Computed values

When the process CHBrI₂(g) + e⁻ → CHBrI(g) + I⁺(g) + 2e⁻ is calculated with ωB97M-V//ωB97X-D3(BJ), the thermodynamic threshold (T = 0 K) is 12.18 eV. We ran r²SCAN+rVV10 on an inhibitor layer of benzenethiol (bound by PhSH + OH* → C6H5S* + H2O) on amorphous Al₂O₃ film surface with an areal OH density of 7.2/nm² (lateral cell area 1.11 nm², 0.9 molecules per square nanometre) (remark: one patch of a glass that a learned potential made; the slab has a lower form) and found that its slab HOMO energy vs. vacuum is -5.63 eV and its conduction-band edge of the slab with respect to the vacuum level is -2.43 eV. We ran HSE06 + one-dimensional multiphonon theory on a N interstitial in 4H-silicon carbide (N↑ − N↓ equivalent to 0 μB at q = +1 and 1 μB at q = 0) (remark: other routes probably dominate; such values missed their lab check badly, and real capture can be far faster) and found that its direct multiphonon electron capture cross-section at 300 K, charge state +1 is 1.4e-22 cm², its direct multiphonon electron capture cross-section at 150 K, charge state +1 is 1.3e-22 cm², its direct multiphonon electron capture cross-section at 450 K, charge state +1 is 3.5e-22 cm², its direct multiphonon rate coefficient for electron capture at T = 300 K into the defect with initial charge q = +1 is 2.8e-15 cm³/s and its activation energy of the electron capture cross-section near 300 K, charge state +1 is 0.03 eV. We ran scalar-relativistic PBE0 on an isolated pair of neutral P and Cr atoms (lowest electronic state found, relative to the separate atoms) (remark: not checked against measurements) and found that its interatomic potential at 0.2 Å is 6982.4 eV, its interatomic potential at 0.25 Å is 4472.4 eV, its interatomic potential at 0.3 Å is 2963.4 eV, its interatomic potential at 0.35 Å is 2008.6 eV, its interatomic potential at 0.4 Å is 1410.2 eV and its interatomic potential at 0.45 Å is 1023.1 eV. When gallium oxide (Ga₂O₃) [No. 12] (beta gallium oxide type, a longest, b shortest, beta = 104 deg, shear loading on (001) parallel to [010], all other strains free to relax) is calculated with RPBE, the shear force per unit deformed area at 7.9% shear strain is 1.63 GPa, the shear force per unit deformed area at 8.8% shear strain is 1.21 GPa and the shear force per unit deformed area at 10.5% shear strain is -0.17 GPa. When the dissociation of an isolated TiCl₄(OH₂) molecule into TiCl₃(OH₂) and Cl⁻ upon capture of a free electron is calculated with PBE0-D3(BJ)//ωB97X-D3(BJ) (remark: not checked against measurements), the thermodynamic threshold (T = 0 K) is -0.31 eV. We ran RPBE//rev-vdW-DF2 on AlCl₂F* -> AlClF* + Cl* on γ-TiAl(110) with Al termination and found that its activation energy (E_a) relative to the adsorbed reactant state is 0.32 eV and its E_TS − E(gas-phase reactant) is -1.08 eV. When an O atom (bonded to 1 In, 1 Ga and 1 Zn at 1.85 to 2.13 Å) in a-InGaZnO (In:Ga:Zn = 5:1:3) (defect-free, melt-quenched sample 1) is calculated with r²SCAN with semicore states (remark: such values missed their lab check; a learned potential made the glass), the C_Q(¹⁷O) is 4.41 MHz. We ran RPBE on interstitial H impurity at the asymmetric Σ75 grain boundary (3 4̄ 0)/(2 1̄1 10) of bcc Mo, misorientation angle 52.2° (site ranked 3 of 210 by stability with a machine-learned interatomic potential (1 = most stable), 0.67 solute atoms/nm²) (remark: not checked against measurements) and found that its impurity segregation energy from the most stable site in the molybdenum bulk (negative if the impurity is bound) is -0.84 eV. We ran RPBE on r²SCAN geometries on one impact of a neutral 25 eV Ar atom on pristine W(110) (incident along the normal, on a line that passes 1.57 Å from W at the top and 1.69 Å from W at the top, slab at 0 K, at the moment of the greatest force on the projectile) (remark: not checked against measurements; one trajectory, not a mean) and found that its P.E. w.r.t. the resting slab and a non-interacting projectile is 16.59 eV. When the reaction [C11H19O2]* + HfCp(NMe2)3 → NMe2* + [C11H19O2]Hf(C5H5)(NMe2)2* (HfCp(NMe2)3 = (cyclopentadienyl)tris(dimethylamido)hafnium) at a full inhibitor layer of 2,2,6,6-tetramethyl-3,5-heptanedione (enol) (bound by Hthd + OH* → C11H19O2* + H2O; 1.7 per nm²) on amorphous HfO₂ film surface with an areal OH density of 6.7/nm² (A = 1.19 nm², P = 10 Pa) is calculated with transition-state theory on HSE06-D3(BJ)//r²SCAN+rVV10 (remark: not checked against measurements; from a constrained structure, not a true saddle; one patch of a glass that a learned potential made; with estimated vibrations), the log10 of the forward rate constant from the adsorbed state (s⁻¹) at 250 °C is -37.3. When the process CFBrI₂(g) + e⁻ → CFBrI(g) + I⁺(g) + 2e⁻ is calculated with ωB97M-V//ωB97X-D3(BJ), the thermodynamic threshold (T = 0 K) is 12.12 eV. When Ni₅Al₃ [No. 65] (0.2 at.% Ni excess, a < b) is calculated with RPBE + transition-state theory with r²SCAN vibrations (remark: the same calculation in r2SCAN missed its lab check on diffusion in compounds; a lower path may exist; a lower form of the defect may exist), the E_a of the net-transport (non-tracer) diffusivity of Al along a at 300 °C is 3.00 eV, the log₁₀(D_a / cm² s⁻¹) for net Al transport at 100 °C (non-tracer) is -42.8, the log₁₀(D_a / cm² s⁻¹) for net Al transport at 300 °C (non-tracer) is -28.8 and the log₁₀(D_a / cm² s⁻¹) for net Al transport at 400 °C (non-tracer) is -24.8. We ran r2SCAN on an In atom (bonded to 5 O at 2.04 to 2.61 Å) in a-InGaZnO (In:Ga:Zn = 2:2:1) (defect-free, melt-quenched sample 4) (remark: such values missed their lab check, which had only other elements; a learned potential made the glass) and found that its ¹¹⁵In NQCC (C_Q) is -248 MHz and its EFG tensor asymmetry is 0.57. When an O atom (bonded to Ru, and to 2 Ti of the surface) of intact adsorbed RuO4 on O/TiN(111) (1 ML in bulk-continuation N sites, 1/3 of the O present as OH) (adsorbate coverage of 1.08 per nm²) is calculated with RPBE ΔSCF on r²SCAN+rVV10 geometries (remark: its lab check passed, but had no case like this; an idealized termination; partly dissociated, with a bond stretched by over 18%; a bond of the surface opens), the oxygen 1s electron binding energy below the Fermi level after calibration against a single experimental peak is 530.16 eV. We ran r2SCAN on O-site vacancy in amorphous quaternary In–Ga–Zn–O, In:Ga:Zn = 2:1:2 (mean for O sites with a first coordination shell of 1 In, 1 Ga and 1 Zn) (remark: a learned potential made the glass; not checked against measurements) and found that its ΔE_site relative to the average oxygen site (charge +2) is 0.08 eV.